| Formula | Space group | System | Functional | Remark | Result |
|---|---|---|---|---|---|
| LaY3O6(100) | Ia-3, no. 206 | terminated by a half-occupied layer of O, with a half-occupied layer of Y, Y, 2 O, a half-occupied layer of O and 2 O beneath, from the bulk band edges | DFT-HSE06 | - | VBM depth below vacuum 7.1 eV |
| β-Ga2O3 | - | migration of the H interstitial, 1+ charge state | RPA+ on r2SCAN's orbitals | this method missed its lab check | migration barrier along [0 1 0] 0.36 eV |
| ZnTi(BO3)2 | P21/c | Li on Zn's site, in the growth that favours it most | r2SCAN with HSE06 band edges | further charges may be stable | midgap formation energy 0.46 eV |
| SrMg3SiN4 | I41/a | N vacancy, site 16f at 0.05 0.08 0.2 | DD-RSH-CAM | further charges may be stable | (2+/3+) triple donor level above the valence band 0.96 eV; (2+/3+) triple donor level below the conduction band 3.45 eV; (+/2+) double donor level above the valence band 1.51 eV; (+/2+) double donor level below the conduction band 2.90 eV; (0/+) donor level above the valence band 3.94 eV; donor ionization energy (0/+) 0.47 eV |
| Sn0.738Ge0.262O2 | P42/mnm | random alloy | DFT-r2SCAN | - | enthalpy of mixing 32.1 meV per atom; interaction parameter Ω 0.498 eV per shared site; crystal density 6.77 g/cc; unit-cell volume increase over the Vegard value 0.2 % |
| zinc-blende BAs | - | diffusion of the Mg_B-V_B complex, 4- charge state | DFT-HSE06 | The guest and the vacancy have formal charges of one sign, so they may repel, and be kept together only by the definition; The r2SCAN search in 216 sites also met a path whose top is at only about 3.3 eV; The program warned of excitonic_instability at the lowest form or on the highest hop, so an electronic state may not be the lowest; At the highest saddle the closed shell isn't the lowest electronic state; In r2SCAN a state with 2 unpaired electrons is lower at the lowest form or the saddle, and no path was calculated in it | 3D migration barrier 4.06 eV |
| Ba2LaIrO6 | P42/m | - | DFT-r2SCAN | - | energy above hull (E_hull) 0.0 meV per atom; cohesive energy Ec 5.75 eV per atom; crystal density 7.40 g/cc; formation enthalpy with spin-orbit coupling -2.550 eV per atom |
| (Ag0.125Cu0.875)2ZnSiS4 | Pc, no. 7 | substitutionally disordered alloy | DFT-HSE06 | - | calculated E_gap with SO coupling 3.01 eV; calculated bandgap bowing coefficient b 0.40 eV |
| K3NaTh2O6 | C2/c, no. 15 | interstitial H, under the most favorable growth conditions for the defect | r2SCAN with HSE06 band edges | - | E_form at the VBM (q = +1) -1.72 eV; E_form at the VBM (q = -1) 5.45 eV |
| ZnSnSb2 | I-42d, no. 122 | substitutional C impurity at the Sb site, under the most favorable growth conditions for the defect | r2SCAN+rVV10 with HSE06 band edges | - | E_form at the VBM (q = 0) 2.88 eV; E_form at the VBM (q = -1) 2.89 eV |
| Sr2SnO4 | Cmce, no. 64 | Sr vacancy diffusion, ion charge: 2, path: the easiest | r2SCAN on a learned potential's paths | - | migration barrier 1.16 eV |
| Ru3IrO8 | Immm, no. 71 | neutral Ir vacancy, Ir-rich | DFT-r2SCAN | - | energy of formation with atoms fixed at their unrelaxed positions 5.57 eV; change in net magnetic moment 1.6 μB |
| CsOH | Pnma, no. 62 | substitutional C impurity at the O site | r2SCAN with HSE06 band edges | further charges may be stable | number of unpaired electrons (q = +4) 0.00; number of unpaired electrons (q = +2) 0.00; number of unpaired electrons (q = +1) 1; number of unpaired electrons (q = 0) 2; number of unpaired electrons (q = -1) 1 |
| CaV2O4 | P21/m, no. 11 | - | r2SCAN+U | - | heat of formation -2.8 eV per atom |
| FeB-type HfSi | Pnma, no. 62 | Ga in dilute solid solution | DFT-r2SCAN | it replaces Si; with a chemical potential of -0.93 eV for the replaced atom | enthalpy of solution from the pure element -0.59 eV |
| Cu2Sc2O5 | Pna21, no. 33 | neutral Sc vacancy, under Sc-rich growth conditions, 4a site at x = 0.21, y = 0.28, z = 0.39 | DFT-r2SCAN | - | change in net magnetic moment 1 μB |